gaseous PdMe2, name: dimethylpalladium by ωB97M-V//ωB97X-D3(BJ) (remark: not checked against measurements) → vertical ionization energy 8.25 eV, adiabatic ionization energy 8.17 eV, adiabatic electron affinity 0.88 eV
gaseous InMe2(OH2), name: aquadimethylindium by ωB97M-V//ωB97X-D3(BJ) (remark: not checked against measurements) → vertical ionization energy 6.42 eV, adiabatic ionization energy 5.13 eV, vertical electron affinity 0.50 eV, adiabatic electron affinity (the anion is in loosely held pieces) 1.34 eV, anion vertical detachment energy (the anion is in loosely held pieces) 1.90 eV
gaseous POI, name: iodooxophosphorus by ωB97M-V//ωB97X-D3(BJ) (remark: not checked against measurements) → vertical ionization energy 10.00 eV, adiabatic ionization energy 9.55 eV, vertical electron affinity 1.38 eV, adiabatic electron affinity 1.72 eV, anion vertical detachment energy 1.93 eV
gaseous ZrH2F2, name: difluorodihydridozirconium by CCSD(T)//ωB97X-D3(BJ) (remark: not checked against measurements) → vertical ionization energy 11.35 eV, adiabatic ionization energy (the cation is rearranged) 8.70 eV, vertical electron affinity 0.44 eV, adiabatic electron affinity 0.77 eV, anion vertical detachment energy 1.12 eV
gaseous CuCl(OH), name: chloro(hydroxo)copper by B2GP-PLYP-D3(BJ)//ωB97X-D3(BJ) (remark: not checked against measurements) → vertical ionization energy 10.17 eV
gaseous CClBr2, name: dibromochloromethyl radical by ωB97M-V//ωB97X-D3(BJ) (remark: not checked against measurements) → vertical ionization energy 8.21 eV, vertical electron affinity 1.00 eV, adiabatic electron affinity 2.20 eV, anion vertical detachment energy 3.25 eV
gaseous RuH2(PF3)4, name: dihydridotetrakis(trifluorophosphine)ruthenium by ωB97M-V//ωB97X-D3(BJ) (remark: not checked against measurements) → vertical ionization energy 10.36 eV, adiabatic ionization energy 9.02 eV, adiabatic electron affinity 0.65 eV, anion vertical detachment energy 3.50 eV
gaseous SbF, name: antimony monofluoride by B2GP-PLYP-D3(BJ)//ωB97X-D3(BJ) (remark: not checked against measurements) → vertical ionization energy 8.62 eV, adiabatic ionization energy 8.58 eV, vertical electron affinity 1.13 eV, adiabatic electron affinity 1.22 eV, anion vertical detachment energy 1.27 eV
gaseous Si(allyl)Me3, name: (allyl)trimethylsilane by CCSD(T)//ωB97X-D3(BJ) (remark: not checked against measurements) → vertical ionization energy 9.09 eV, adiabatic ionization energy 8.36 eV
gaseous Al(vinyl)Cl, name: chloro(vinyl)aluminium by CCSD(T)//ωB97X-D3(BJ) (remark: not checked against measurements) → vertical ionization energy 7.85 eV, adiabatic ionization energy 6.99 eV, vertical electron affinity 1.24 eV, adiabatic electron affinity 1.73 eV, anion vertical detachment energy 2.13 eV
gaseous Sc(SiMe3)Cl2, name: dichloro(trimethylsilyl)scandium by B2GP-PLYP-D3(BJ)//ωB97X-D3(BJ) (remark: not checked against measurements) → vertical ionization energy 8.11 eV, adiabatic ionization energy (the cation is rearranged) 7.18 eV, vertical electron affinity 1.29 eV, adiabatic electron affinity 1.61 eV, anion vertical detachment energy 1.87 eV
gaseous TeH(OMe), name: hydrido(methoxo)tellurium by CCSD(T)//ωB97X-D3(BJ) (remark: not checked against measurements) → vertical ionization energy 8.64 eV, adiabatic ionization energy 8.34 eV, adiabatic electron affinity 0.67 eV, anion vertical detachment energy 1.51 eV
gaseous CH2FCl, name: chlorofluoromethane by r²SCAN-D4//ωB97X-D3(BJ) (remark: this method's mean absolute error is over its lab check's limit) → vertical ionization energy 11.42 eV
gaseous InCl3(NH3), name: amminetrichloroindium by CCSD(T)//ωB97X-D3(BJ) (remark: not checked against measurements) → vertical ionization energy 11.22 eV, adiabatic ionization energy 10.26 eV, vertical electron affinity 0.45 eV, adiabatic electron affinity 1.43 eV, anion vertical detachment energy 2.74 eV
gaseous Si(NMe2)(OH), name: (dimethylamido)(hydroxo)silicon by B2GP-PLYP-D3(BJ)//ωB97X-D3(BJ) (remark: not checked against measurements) → vertical ionization energy 8.64 eV, adiabatic ionization energy 8.14 eV
gaseous SbCl, name: antimony monochloride by B2GP-PLYP-D3(BJ)//ωB97X-D3(BJ) (remark: not checked against measurements) → vertical ionization energy 8.39 eV, adiabatic ionization energy 8.34 eV, vertical electron affinity 1.32 eV, adiabatic electron affinity 1.47 eV, anion vertical detachment energy 1.53 eV